Be2Si2P3As [C2] was studied in HSE06, where its cell volume per atom equals 17 Å³ per atom.